According to rev-vdW-DF2, the band of the Hf-N stretch of N bonded to two C and Hf (mixed with the rock of CH3 bonded to N; symmetric N-C stretch of CH3 bonded to N; the higher in wavenumber of 2 such; one mode per cell) at the reacting site before the step O-H* + O-Hf(C5H5)(NMe2)2* → (O)2Hf(C5H5)(NMe2)* + HNMe2 (earlier: HfCp(NMe2)3 binds at O-H and loses NMe2 as HNMe2) on OH-terminated amorphous SiO2 (4.1 OH nm⁻²) (A_cell = 1.5 nm²) (remark: one small patch, and a learned potential made the glass) has an average interatomic distance in the bonds that stretch of 2.015 Å.
According to r2SCAN+rVV10//rev-vdW-DF2, the reaction H2* → 2 H* on Si-terminated tetragonal WSi2(112) precovered with 12.1 Si per nm² (lateral cell area: 1.24 nm²) (remark: not checked against measurements; the surface itself rearranges) has an energy change of the surface reaction, each species adsorbed on its own of -0.77 eV.